[r²SCAN] NbAs (I41md), free-standing 4.12 nm thick (001) film, 28 atomic layers, unlike faces with the top one Nb-terminated, 300 K, current along the more conductive in-plane <100> axis, by projection on atomic spheres (remark: magnetic here, unlike the bulk, perhaps spuriously; very sensitive to the Fermi level): share of the ballistic conductance (layer 19 from the top, Nb) = 3.5 %, share of the ballistic conductance (layer 20 from the top, As) = 0.5 %, share of the ballistic conductance (layer 21 from the top, Nb) = 4.1 %, share of the ballistic conductance (layer 22 from the top, As) = 1.1 %, share of the ballistic conductance (layer 23 from the top, Nb) = 7.1 %, share of the ballistic conductance (layer 24 from the top, As) = 1.0 %
[r²SCAN] ZrSi2 (Cmcm, no. 63), isolated 3.22 nm thick (010) slab, 21 atomic planes, both surfaces ending in Si 2.14 Å above the adjacent Zr plane as cut, current in the [001] direction at 300 K, from atomic-sphere projections: share of the ballistic conductance (layer 7 from the top, Zr) = 6.0 %, share of the ballistic conductance (layer 8 from the top, Si) = 1.1 %, share of the ballistic conductance (layer 9 from the top, Si) = 1.1 %, share of the ballistic conductance (layer 10 from the top, Zr) = 6.3 %, share of the ballistic conductance (layer 11 from the top, Si) = 2.6 %, share of the ballistic conductance (layer 12 from the top, Zr) = 6.3 %
[r²SCAN] Pt2Si (I4/mmm, no. 139), isolated 0.4 nm thick (001) slab, 3-atomic-layer slab, Si termination on both surfaces, 300 K, current ∥ [010], atomic-sphere projection: share of the ballistic conductance (layer 1 from the top, Si) = 18.0 %, share of the ballistic conductance (layer 2 from the top, Pt) = 64.1 %
[GGA-PBEsol] Pt (Fm-3m, no. 225), isolated 0.68 nm thick (111) slab, slab of 3 atomic layers, ordered H adlayer (7.5 atoms/nm²) on the top surface, 300 K, transport along [10-1], projected onto atomic spheres: share of the ballistic conductance (on the adsorbed H) = 0.2 %, share of the ballistic conductance (layer 1 from the top) = 26.3 %, share of the ballistic conductance (layer 2 from the top) = 40.0 %, share of the ballistic conductance (layer 3 from the top) = 33.5 %
[r²SCAN] AuAl2 (Fm-3m, no. 225), isolated 1.7 nm thick (100) slab, 11-atomic-layer slab, Al termination on both surfaces, 300 K, current ∥ [011], atomic-sphere projection: share of the ballistic conductance (layer 1 from the top, Al) = 11.2 %, share of the ballistic conductance (layer 2 from the top, Au) = 10.8 %, share of the ballistic conductance (layer 3 from the top, Al) = 6.6 %, share of the ballistic conductance (layer 4 from the top, Au) = 10.4 %, share of the ballistic conductance (layer 5 from the top, Al) = 5.9 %, share of the ballistic conductance (layer 6 from the top, Au) = 10.2 %
[GGA-PBEsol] Co (P6_3/mmc, no. 194), isolated 0.79 nm thick (0001) slab, slab of 4 atomic layers, ordered N adlayer (9.6 atoms/nm²) on the top surface, 300 K, transport along [11-20], projected onto atomic spheres (remark: a lower magnetic state may have been missed): share of the ballistic conductance (on the adsorbed N) = 3.4 %, share of the ballistic conductance (layer 1 from the top) = 30.0 %, share of the ballistic conductance (layer 2 from the top) = 24.8 %, share of the ballistic conductance (layer 3 from the top) = 17.9 %, share of the ballistic conductance (layer 4 from the top) = 23.8 %
[r²SCAN] OsSi (Pm-3m, no. 221), isolated 0.73 nm thick (100) slab, 5-atomic-layer slab, Si termination on both surfaces, 300 K, current ∥ [010], atomic-sphere projection (remark: a lower magnetic state may have been missed; magnetic here, unlike the bulk, perhaps spuriously; functionals differ widely on its moments; another spin state competes): share of the ballistic conductance (layer 1 from the top, Si) = 20.1 %, share of the ballistic conductance (layer 2 from the top, Os) = 27.8 %, share of the ballistic conductance (layer 3 from the top, Si) = 4.1 %
[r²SCAN] MoP (P-6m2, no. 187), isolated 1.13 nm thick (11-20) slab, slab of 7 atomic layers, ordered H adlayer (5.6 atoms/nm²) on the top surface, 300 K, transport along [0001], projected onto atomic spheres (remark: magnetic here, unlike the bulk, perhaps spuriously; functionals differ widely on its moments): share of the ballistic conductance (layer 6 from the top, Mo/P) = 12.2 %, share of the ballistic conductance (layer 7 from the top, Mo/P) = 16.8 %
[r²SCAN] TiSi2 (Fddd, no. 70), isolated 1.24 nm thick (111) slab, a < b < c setting, 20 atomic layers, Si-terminated on both faces with the cut 0.28 Å above the next Si layer, ordered N adlayer of 4.4 atoms/nm² on the top face, 300 K, current along [1-10], projected onto atomic spheres: share of the ballistic conductance (layer 6 from the top, Si) = 1.6 %, share of the ballistic conductance (layer 7 from the top, Si) = 1.1 %, share of the ballistic conductance (layer 8 from the top, Si) = 1.5 %, share of the ballistic conductance (layer 9 from the top, Si) = 1.3 %, share of the ballistic conductance (layer 10 from the top, Ti) = 10.2 %, share of the ballistic conductance (layer 11 from the top, Ti) = 10.8 %
[r²SCAN] Al (Fm-3m, no. 225), isolated 1.13 nm thick (110) slab, 8-layer slab at 300 K, current in the [1-10] direction, from site projections within atomic spheres: share of the ballistic conductance (layer 7 from the top) = 11.8 %, share of the ballistic conductance (layer 8 from the top) = 14.8 %